Simulation summary

When the first saddle point along the reaction coordinate for Ge–O cleavage by OH⁻ in water (GeO2 modeled as a Ge(OH)3-OGe(OH)3 cluster) (no further explicit waters, etchant at 1 mol/L, associative path; at this point: Ge-O forms and H transfer) is calculated with B3LYP-D4/C-PCM, the Ge-O distance (bond to the leaving group) is 1.794 Å, the magnitude of the imaginary frequency is 231 cm-1, the Ge-O distance (forming bond) is 2.153 Å and the angle between the forming bond and the bond to the leaving group is 87 degrees.
We ran B3LYP-D4/C-PCM on the sixth transition state in the aqueous cleavage of the Ge-O bond of Ge(OH)3-OSiH3 (a cluster model of SiGe's oxide) by oxalic acid (3 further explicit waters, etchant at 1 mol/L, associative path; at this point: H transfer) and found that its Ge-O distance (bond to the leaving group) is 2.075 Å and its magnitude of the imaginary frequency is 424 cm-1.
We ran B3LYP-D4/C-PCM on the second transition state in the aqueous cleavage of the Ge-O bond of Ge(OH)3-OH by OH⁻ (3 further explicit waters, etchant at 1 mol/L, associative path; at this point: Ge-O breaks and 2 H transfers) and found that its Ge-O distance (bond to the leaving group) is 2.418 Å and its magnitude of the imaginary frequency is 112 cm-1.
We ran B3LYP-D4/C-PCM on the first transition state in the aqueous cleavage of the Ge-O bond of Ge(GeH3)(OH)2-OGeH3 (a cluster model of germanium's native oxide) by HCl (3 further explicit waters, etchant at 1 mol/L, its parts already together, associative path; at this point: Ge-Cl forms and H transfer) and found that its Ge-O distance (bond to the leaving group) is 1.854 Å, its magnitude of the imaginary frequency is 380 cm-1, its Ge-Cl distance (forming bond) is 2.932 Å and its angle between the forming bond and the bond to the leaving group is 171 degrees.
We ran B3LYP-D4/C-PCM on the second intermediate in the aqueous cleavage of the Ge-O bond of Ge(OH)3-OSiH3 (a cluster model of SiGe's oxide) by H3PO4 (2 further explicit waters, etchant at 1 mol/L, associative path; at this point: adduct) and found that its Ge-O distance (bond to the leaving group) is 2.063 Å.
We ran B3LYP-D4/C-PCM on the third transition state in the aqueous cleavage of the Ge-O bond of Ge(OH)3-OSiH3 (a cluster model of SiGe's oxide) by water (4 further explicit waters, in pure water, associative path; at this point: H transfer) and found that its Ge-O distance (bond to the leaving group) is 2.019 Å and its magnitude of the imaginary frequency is 523 cm-1.
When the first transition state in the aqueous cleavage of the Ge-O bond of Ge(OH)3-OSiH3 (a cluster model of SiGe's oxide) by HF (no further explicit waters, etchant at 1 mol/L, associative path; at this point: Ge-F forms and H transfer) is calculated with B3LYP-D4/C-PCM, the Ge-O distance (bond to the leaving group) is 1.758 Å, the magnitude of the imaginary frequency is 331 cm-1, the Ge-F distance (forming bond) is 2.354 Å and the angle between the forming bond and the bond to the leaving group is 165 degrees.
We ran B3LYP-D4/C-PCM on the fourth transition state in the aqueous cleavage of the Ge-O bond of Ge(OH)F2-OSiH3 (a cluster model of SiGe's oxide) by HF (3 further explicit waters, etchant at 1 mol/L, associative path; at this point: Ge-O breaks) and found that its Ge-O distance (bond to the leaving group) is 3.034 Å and its magnitude of the imaginary frequency is 52 cm-1.